## triclinic Fe3(AsO4)2(O2)4 (space group P-1)
r2SCAN+U results
conduction-band effective mass at 2° to the b direction: 1.7 mₑ

## monoclinic Cs6I5 (space group C2/m)
r2SCAN+rVV10 results
effective mass of electrons at an angle of 8° to the crystallographic a axis: 1.2 mₑ
effective mass of electrons at an angle of 8° to the normal of the ab plane: 2.3 mₑ
effective electron mass in the b direction: 2.8 mₑ

## triclinic HgCrF6 (space group P-1)
r2SCAN+U results
me* (9° from a*): 13 mₑ
electron effective mass along an axis tilted 6 degrees from [01−1]: 19 mₑ

## Fe2OsCl8 (space group P-1)
r2SCAN+U+rVV10 results
me* (6° from a*): 9.5 mₑ

## triclinic KMnH2Cl8 (space group P-1)
r2SCAN+U+rVV10 results
effective mass of electrons at an angle of 22° to the crystallographic a axis: 1.6 mₑ
electron effective mass along an axis tilted 20 degrees from [1−10]: 3.7 mₑ

## triclinic In2CrSnBr6 (space group P-1)
r2SCAN+U+rVV10 results
electron effective mass along an axis tilted 21 degrees from [11−1]: 0.47 mₑ
electron effective mass along an axis tilted 19 degrees from [011]: 3.5 mₑ
effective mass of electrons at an angle of 9° to the crystallographic a axis: 6.7 mₑ

## orthorhombic Tl2CrCl3F (space group Cmmm)
r2SCAN+U+rVV10 results
me* along c: 0.29 mₑ
effective electron mass in the a direction: 0.39 mₑ
effective electron mass in the b direction: 0.44 mₑ

## triclinic IrMoSe4 (space group P1)
r2SCAN+rVV10 results
electron effective mass along an axis tilted 21 degrees from [10−1]: 1.6 mₑ
electron effective mass along an axis tilted 8 degrees from [101]: 3.1 mₑ
electron effective mass m* along a direction tilted 12° from the reciprocal axis b*: 4.6 mₑ

## triclinic Rb4CmF10 (space group P-1)
r2SCAN results
conduction-band effective mass at 2° to the b direction: 14 mₑ

## rhombohedral Rb2BiMg3F12 (space group R-3m)
r2SCAN results
effective mass of electrons in the (001) plane: 36 mₑ

## SnSb3(PO4)4 (space group Pm)
r2SCAN results
effective electron mass in the b direction: 3.3 mₑ
effective electron mass in the a direction: 7.2 mₑ

## tetragonal Tl2VCl6 (space group I4/mmm)
r2SCAN+U+rVV10 results
effective mass of electrons in the (001) plane: 2.4 mₑ
me* along c: 2.1 mₑ

## monoclinic KRuV2O8 (space group C2/m)
r2SCAN results
effective electron mass in the a direction: 1.1 mₑ
effective electron mass in the b direction: 1.9 mₑ

## orthorhombic Li2CoFeO4 (space group Imma)
r2SCAN+U results
effective electron mass in the b direction: 0.86 mₑ
effective electron mass in the a direction: 8.2 mₑ

## monoclinic Cs6Br5 (space group C2/m)
r2SCAN+rVV10 results
effective electron mass in the a direction: 1.0 mₑ
out-of-plane (⊥ ab) electron effective mass m*: 1.8 mₑ
effective electron mass in the b direction: 2.1 mₑ

## monoclinic CaMn2AsO4 (space group C2)
r2SCAN+U results
effective electron mass in the a direction: 0.72 mₑ
out-of-plane (⊥ ab) electron effective mass m*: 0.80 mₑ
effective electron mass in the b direction: 1.5 mₑ

## RbKBiF6 (space group P-31c)
r2SCAN results
effective mass of electrons in the (001) plane: 9.8 mₑ

## tetragonal Ca5P3 (space group I4/mcm)
r2SCAN+rVV10 results
effective mass of electrons in the (001) plane: 0.64 mₑ
me* along c: 1.4 mₑ

## MnAuBr4 (space group P-1)
r2SCAN+U+rVV10 results
electron effective mass along an axis tilted 6 degrees from [111]: 0.35 mₑ
electron effective mass along an axis tilted 9 degrees from [11−1]: 6.7 mₑ
[1−10]-direction electron mass: 13 mₑ

## LiFe2Br8 (space group P-1)
r2SCAN+U+rVV10 results
electron effective mass along an axis tilted 3 degrees from [110]: 18 mₑ

## tetragonal MgCoFeO4 (space group P4_122)
r2SCAN+U results
effective mass of electrons in the (001) plane: 11 mₑ

## orthorhombic O (space group Fmmm)
r2SCAN+rVV10 results
effective electron mass in the a direction: 2.4 mₑ
effective electron mass in the b direction: 2.7 mₑ
me* along c: 5.2 mₑ

## BaLa2CoS5 (space group I4/mcm)
r2SCAN results
effective mass of electrons in the (001) plane: 3.8 mₑ
me* along c: 2.4 mₑ

## Ba3BiHf2O9 (space group P-3m1)
r2SCAN results
effective mass of electrons in the (001) plane: 13 mₑ
me* along c: 16 mₑ

## orthorhombic Sc2RhPuO8 (space group Cmmm)
r2SCAN results
me* along c: 3.2 mₑ
effective electron mass in the a direction: 19 mₑ
effective electron mass in the b direction: 23 mₑ

## monoclinic Ba6Ge2N (space group P2_1/c)
r2SCAN results
effective electron mass in the b direction: 0.81 mₑ
out-of-plane (⊥ ab) electron effective mass m*: 0.84 mₑ
effective electron mass in the a direction: 15 mₑ